RPBE ΔSCF on r2SCAN+rVV10 geometries predicts that a surface Ti atom (bonded to H and 8 Si, and to C and Zn of the adsorbate; 0.1 Å above the adsorbate-free surface's top heavy atom; one of 2 alike) beside intact adsorbed ZnMe2 on clean C54-TiSi2(001) (coverage 0.64 per nm²) (remark: its lab check passed, but had no case like this; the thin slab distorts; the surface is metastable, as it has a lower form) has a binding energy offset of the titanium 2p3/2 photoemission peak from the substrate's own peak of 0.67 eV.
HSE06 ΔSCF on r2SCAN+rVV10 geometries predicts that a surface Ti atom (bonded to 4 O and 2 F, and to O of the adsorbate; 1.5 Å below the adsorbate-free surface's top heavy atom) beside intact adsorbed MeOH on fluorinated rutile-type TiO2(110) with 5.2 F/nm² in on-top sites and 5.2 F/nm² in bridge sites (coverage 0.87 per nm²) (remark: its lab check passed, but had no case like this; one of several forms of this termination; the surface is metastable, as it has a lower form; less sure, as electrons probably drifted into a level that the hole pulls down; less sure for a transition metal in a compound) has a binding energy offset of the titanium 2p3/2 photoemission peak from the substrate's own peak of 0.80 eV.